{"compound": "SrAgF6", "space_group": "P-1", "method": "r2SCAN", "net spin moment [μB/atom]": 0.00}
{"compound": "Rb3Cu2InF9", "space_group": "C2/m", "method": "HSE06", "highest Cu on-site moment magnitude within atom-centered spheres [Bohr magnetons]": 0.43}
{"compound": "Mn21V2C6", "space_group": "P1, No. 1", "method": "r2SCAN", "mean atoms-in-molecules (AIM) charge on V [e]": 0.86, "mean atoms-in-molecules (AIM) charge on Mn [e]": 0.35, "mean atoms-in-molecules (AIM) charge on C [e]": -1.52}
{"compound": "AgLa2P2O", "space_group": "C2/m, No. 12", "method": "r2SCAN", "elastic stiffness constant C11 [GPa]": 113, "elastic stiffness constant C12 [GPa]": 59.2, "elastic stiffness constant C13 [GPa]": 38.9, "elastic stiffness constant C22 [GPa]": 177, "elastic stiffness constant C23 [GPa]": 63.8, "elastic stiffness constant C33 [GPa]": 169}
{"compound": "UAgKTe3", "space_group": "Cmcm, No. 63", "method": "r²SCAN+rVV10", "average Bader volume per K atom [Å3]": 22.1, "average Bader volume per Ag atom [Å3]": 22.4, "average Bader volume per U atom [Å3]": 22.6, "average Bader volume per Te atom [Å3]": 42.7}
{"compound": "AuPd2Nb", "space_group": "Pmmn, No. 59", "method": "r2SCAN", "modulus of rigidity [GPa]": 70.8, "Young's modulus E [GPa]": 191, "Poisson's ratio ν": 0.35, "mass per unit volume [g cm⁻³]": 13.1, "bulk modulus [GPa]": 207, "A^U": 0.63}
{"compound": "PuRb2Se3", "space_group": "C2/m, No. 12", "method": "r²SCAN+rVV10", "effective hole mass parallel to b [m_e]": 3.6, "mh* (4° from a) [m_e]": 5.5, "effective hole mass along a direction tilted 4° from the normal to the a–b plane [m_e]": 12}
{"compound": "NbVZn4", "space_group": "F-43m", "method": "r2SCAN", "incompressibility [GPa]": 113}
{"compound": "PdIrZrHf", "space_group": "F-43m, No. 216", "system": "193Ir Mössbauer effect", "method": "r2SCAN", "Ir Mössbauer isomer shift with respect to iridium metal [mm/s]": 2.11, "Ir quadrupole splitting [mm/s]": 0.00}
{"compound": "ZnS2O6·6H2O", "space_group": "P-1", "method": "r²SCAN+rVV10", "splitting of the top two valence bands [eV]": 0.11}
{"compound": "Ga2Co2La3", "space_group": "Immm, No. 71", "method": "r2SCAN", "electron occupation of the 4s subshell per gallium atom": 1.2, "occupied Ga 4s band centre relative to EF [eV]": -6.24, "electron occupation of the 4p subshell per gallium atom": 2.3, "occupied Ga 4p band centre relative to EF [eV]": -1.65}
{"compound": "AgPtMg3", "space_group": "Cmcm, No. 63", "method": "r2SCAN", "ωp [eV]": 6.58, "root mean square (RMS) electron velocity on the Fermi surface [×10⁵ m/s]": 9.69, "figure of merit ρ0λ [×10⁻¹⁶ Ω m²]": 11.5, "minimum unscreened plasma frequency [eV]": 5.76, "plasma frequency along the direction where it is highest [eV]": 7.00, "resistivity × MFP along the best axis [×10⁻¹⁶ Ω m²]": 10.2}